Task: estimate the r²SCAN+rVV10 result for At6 Cs2 Ta1 (I4/mmm).
Answer: magnetic moment 0.00 μB/atom

Task: estimate the DFT-r2SCAN result for Ge1 Ni2 Sc5 (I4/mcm).
Answer: magnetic moment 0.00 μB/atom

Q: What does DFT-r2SCAN give for Al2 Co3 Cu1 Hf2 (P3m1)?
A: The magnetic moment is 0.00 μB/atom.

Q: What does r²SCAN+U give for Ce1 O6 Ra2 Re1 (Fm-3m)?
A: The magnetic moment is 0.00 μB/atom.

Task: estimate the DFT-r2SCAN result for O1 Sc6 Zr2 (C2/m).
Answer: magnetic moment 0.00 μB/atom

Task: estimate the DFT-r2SCAN result for Fe1 Ni1 Si2 Zr1 (I-4m2).
Answer: magnetic moment 0.00 μB/atom

Task: estimate the r²SCAN+rVV10 result for TlCeTeS (R3m).
Answer: magnetic moment 0.00 μB/atom

Task: estimate the r²SCAN+U result for Cr1 Na2 Np1 O6 (P21/c).
Answer: magnetic moment 0.30 μB/atom

Q: What does DFT-r2SCAN give for B4 Cr1 Mg1 (I-4m2)?
A: The magnetic moment is 0.00 μB/atom.

Q: What does DFT-r2SCAN give for Cu1 La2 O6 Pt1 (C2/m)?
A: The magnetic moment is 0.00 μB/atom.

Q: What does DFT-r2SCAN give for ScPuF6 (Fm-3m)?
A: The magnetic moment is 0.62 μB/atom.

Q: What does DFT-r2SCAN give for Co1 La1 Mn1 Si2 (I-4m2)?
A: The magnetic moment is 0.00 μB/atom.

Q: What does DFT-r2SCAN give for Cd2 F8 Na1 Sr1 (Pmmm)?
A: The magnetic moment is 0.08 μB/atom.

Task: estimate the r²SCAN+rVV10 result for Ba2BiFeS5 (Pnma).
Answer: magnetic moment 0.00 μB/atom

Task: estimate the DFT-r2SCAN result for Ir3 Mn1 Np2 (R-3m).
Answer: magnetic moment 0.69 μB/atom

Q: What does r²SCAN+U give for TlPuSn2I8 (P2/m)?
A: The magnetic moment is 0.42 μB/atom.

Task: estimate the r²SCAN+rVV10 result for C10H5F5Fe (P21/m).
Answer: magnetic moment 0.00 μB/atom

Q: What does DFT-r2SCAN give for C1 Ti3 Zn3 (Fd-3m)?
A: The magnetic moment is 0.14 μB/atom.

Q: What does DFT-r2SCAN give for C2 I1 Pu2 (C2/c)?
A: The magnetic moment is 0.00 μB/atom.

Q: What does r²SCAN+U give for Ce1 La1 O4 Rb2 (P2/m)?
A: The magnetic moment is 0.00 μB/atom.

Task: estimate the DFT-r2SCAN result for C2 Na3 O6 (Pnnm).
Answer: magnetic moment 0.09 μB/atom

Q: What does r²SCAN+rVV10 give for C18H12CrN3O2 (P-1)?
A: The magnetic moment is 0.03 μB/atom.

Q: What does DFT-r2SCAN give for Cr1 Ti1 V14 (Cmmm)?
A: The magnetic moment is 0.15 μB/atom.

Task: estimate the DFT-r2SCAN result for ScMg2Zn3 (P4/mmm).
Answer: magnetic moment 0.06 μB/atom